DFT results

A defect pair of a P-on-In antisite defect and a S substitutional on P in zinc-blende InP (F-43m) was studied in DFT-HSE06, where its defect magnetic moment μ in the q = +1 state equals 0 μ_B. Within DFT-HSE06, a vacancy on the Zn sublattice in zinc-blende ZnS (F-43m) is found to have a defect magnetic moment μ in the q = 0 state of 0 μ_B and a defect magnetic moment μ in the q = -2 state of 0 μ_B. Within DFT-HSE06, a defect pair of a Si substitutional on Ga and a Te substitutional on As in cubic GaAs is found to have a defect magnetic moment μ in the q = +2 state of 0 μ_B and a defect magnetic moment μ in the q = 0 state of 0 μ_B. Within DFT-HSE06, a defect pair of a Ga substitutional on Si and a Sn substitutional on Si in low quartz (SiO<sub>2</sub>) is found to have a defect magnetic moment μ in the q = 0 state of 1 μ_B and a defect magnetic moment μ in the q = -1 state of 0 μ_B. A defect pair of a Ti substitutional on Si and an O interstitial defect in 4H-SiC was studied in DFT-HSE06, where its defect magnetic moment μ in the q = +1 state equals 1 μ_B, its defect magnetic moment μ in the q = 0 state equals 0 μ_B and its defect magnetic moment μ in the q = -2 state equals 0 μ_B. Within DFT-HSE06, a defect pair of a Zn substitutional on Al and a vacancy on the Al sublattice in wurtzite AlN (P6<sub>3</sub>mc) (remark: Zn_Al–v_Al can rearrange into a lower defect; another spin is within 0.1 eV) is found to have a defect magnetic moment μ in the q = 0 state of 2 μ_B and a defect magnetic moment μ in the q = -1 state of 3 μ_B. A C substitutional on O in cubic In<sub>2</sub>O<sub>3</sub> was studied in DFT-HSE06, where its defect magnetic moment μ in the q = +2 state equals 0 μ_B. Within DFT-HSE06, a defect pair of a C substitutional on O and a Mg substitutional on Ga in β-Ga<sub>2</sub>O<sub>3</sub> (remark: C_O–Mg_Ga(+5) has rearranged away from the named sites; C_O–Mg_Ga(+5) may not be converged; the host may rearrange around C_O–Mg_Ga(+5)) is found to have a defect magnetic moment μ in the q = +5 state of 0 μ_B. Within DFT-HSE06, a defect pair of an Al substitutional on Ge and an Y substitutional on Ge in α-quartz GeO<sub>2</sub> (P3<sub>1</sub>21) (remark: Al_Ge–Y_Ge can rearrange into a lower defect; the host may rearrange around Al_Ge–Y_Ge(+2); another spin is within 0.1 eV) is found to have a defect magnetic moment μ in the q = +2 state of 4 μ_B. A defect pair of a C substitutional on O and a Sc substitutional on Zr in m-ZrO<sub>2</sub> was studied in DFT-HSE06 (remark: C_O–Sc_Zr(+3) has rearranged away from the named sites), where its defect magnetic moment μ in the q = +3 state equals 0 μ_B. A vacancy on the O sublattice in C-type Sc<sub>2</sub>O<sub>3</sub> was studied in DFT-HSE06, where its defect magnetic moment μ in the q = +2 state equals 0 μ_B, its defect magnetic moment μ in the q = +1 state equals 1 μ_B, its defect magnetic moment μ in the q = 0 state equals 0 μ_B and its defect magnetic moment μ in the q = -1 state equals 1 μ_B. Within DFT-HSE06, Zr on Al's site next to Zr on Al's site in α-Al2O3 (R-3c) (remark: another spin is within 0.1 eV) is found to have a defect magnetic moment μ in the q = 0 state of 0 μ_B.